In₃GaSe₃S (space group Pm), freestanding sheet, 2 layers | r²SCAN+D3(BJ) | harmonic average of the effective mass of holes over crystal directions: 5.203 m_e
BaHSeI (space group Cmc2₁) | PBEsol+D3(BJ) | harmonic average of the effective mass of holes over crystal directions: 1.817 m_e
BaNb2O6 (space group Pbam) | r²SCAN+D3(BJ)-ATM | harmonic average of the effective mass of holes over crystal directions: 1.867 m_e
HgSe (space group Pnma) | mTASK | harmonic average of the effective mass of holes over crystal directions: 0.683 m_e [lab value: HgSe (zinc blende, F-43m): hole mass 0.78 m_e]
InS (space group R3̄m) | rVV10 | harmonic average of the effective mass of holes over crystal directions: 0.133 m_e
Ba₄As₂Se (space group Fd3̄m) | r2SCAN (remark: doubtful) | harmonic average of the effective mass of holes over crystal directions: 1.766 m_e
Cs2SnCl2At2 (space group I4/mmm) | PBEsol | harmonic average of the effective mass of holes over crystal directions: 0.259 m_e | Hill shear modulus: 5.07 GPa | Young's modulus (Voigt–Reuss–Hill average): 13.66 GPa | elastic stiffness coefficient c11: 37.45 GPa | elastic stiffness coefficient c12: 9.86 GPa
In₃GaAl₆As₆Sb₄ (space group C2) | r2SCAN | harmonic average of the effective mass of holes over crystal directions: 0.173 m_e | alloy formation enthalpy from the I4̄m2 parent compounds Ga₂Al₃As₃Sb₂ and In₂Al₃As₃Sb₂: 0.574 meV atom⁻¹
CdZnSi₂As₄ (space group I4̄) | LDA | harmonic average of the effective mass of holes over crystal directions: 0.131 m_e
Ba₆SbAsCl₂Br₄ (space group I4/mmm) | GLLB-SC | harmonic average of the effective mass of holes over crystal directions: 0.399 m_e
Cs₄BiSbO₅ (space group Cm) | r2SCAN (remark: doubtful) | harmonic average of the effective mass of holes over crystal directions: 3.184 m_e
Mg2Zn3S3O2 (space group P1) | r2SCAN (remark: doubtful) | harmonic average of the effective mass of holes over crystal directions: 0.736 m_e